Calculated properties

A substitutional magnesium impurity at the lithium site (site 3 of 3) in TaLi3O4 (space group P2/c, #13) (substitution level 1/12) was studied in SCAN+rVV10 (remark: doubtful: it includes the strain energy of another functional's geometry), where its substitutional energy equals 1.32 eV.
CdCuCsSeS (space group C2/m, #12) was studied in DFT-PBEsol, where its θ_D from elastic constants equals 134.8 K.
The (001) surface plane of GaAg6Au5 (space group Immm, #71) (film 17.9 angstroms in thickness) was studied in DFT-PBEsol, where its surface energy γ equals 1.14 J/m2.
Within DFT-PBEsol, a substitutional gallium impurity at the germanium site in TaLaGe (space group P4/nmm, #129) (substitution level 1/8) is found to have a substitutional energy of 0.93 eV.
Within HISS, the (100) surface plane of CuPd2Fe (space group I4/mmm, #139) (film 7.8 angstroms in thickness) (remark: doubtful: it includes the strain energy of another functional's geometry) is found to have a surface energy γ of 1.20 J/m2.
Within HSEsol, the (0001) surface plane of InZr3 (space group P6_3/mmc, #194) (film 10.3 angstroms in thickness) is found to have a theoretical band gap of 0.00 eV.
A nanosheet of CoCl3 (space group R-3, #148) (3 layers thick) was studied in MVS, where its electron affinity χ equals 5.72 eV.
A substitutional gold impurity at the aluminum site in Al2NiO4 (space group I4_1/amd, #141) (substitution level 1/8) was studied in DFT-r2SCAN, where its DOS within ~0.4 eV of E_F equals 0.157 states/eV per atom, its spin polarization near the Fermi level equals -61.78 %, its net spin magnetisation per cell equals 8.002 μB and its maximum site-projected spin moment equals 1.721 μB.
Within DFT-r2SCAN, a substitutional sodium impurity at the gallium site in α-GaCuO2 (with 7.69% sodium) is found to have a net spin magnetisation per cell of 2 μB and a maximum site-projected spin moment of 0.173 μB.
AgSrBa2 (space group Pnma, #62) was studied in DFT-r2SCAN, where its unit cell dimension a equals 8.619 Å, its unit-cell parameter b equals 11.46 Å, its c lattice constant equals 7.754 Å, its mass density equals 4.077 g/cm³, its mean nearest-neighbour (NN) spacing equals 3.375 Å and its separation of the closest pair of atoms equals 3.273 Å.
VMg2O4 (space group Fd-3m, #227) was studied in DFT-HSE06, where its maximum site-projected spin moment equals 1.080 μB.
Ga2CaAs2O7 (space group R32, #155) was studied in HISS, where its theoretical widest band gap in the vicinity of the Fermi level equals 5.988 eV, its theoretical electronic gap between occupied and empty levels equals 5.988 eV, its polycrystalline shear modulus in the Voigt-Reuss-Hill approximation equals 26.53 GPa, its isotropic Young's modulus in the Voigt–Reuss–Hill (VRH) scheme equals 70.93 GPa, its C11 equals 149.7 GPa and its C12 equals 76.77 GPa.
Within DFT-r2SCAN, a substitutional lithium impurity at the arsenic site in CdAs2 (space group I4_122, #98) (substitution level 1/16) is found to have a c lattice constant of 4.619 Å, a mean dopant–neighbour distance over the 4 closest atoms of 2.793 Å and an atomic volume change ΔΩ/Ω_0 of -0.118 %.
The (001) surface of CaNi4Sb2 (space group P42/mnm) (9.8 Å film) was studied in DFT-r2SCAN, where its DOS within ~0.2 eV of E_F equals 0.928 states/eV per atom.
A substitutional aluminum impurity at the molybdenum site in a sheet of MoTe2 (with 25% aluminum) was studied in LAK (remark: doubtful: the cell isn't fully relaxed), where its net spin magnetisation per cell equals 2.75 μB and its maximum site-projected spin moment equals 0.975 μB.
Within DFT-HSE06, Cm3CdO4 (space group Pm-3m, #221) (remark: not the ground state; doubtful) is found to have a theoretical band gap of 0.00 eV.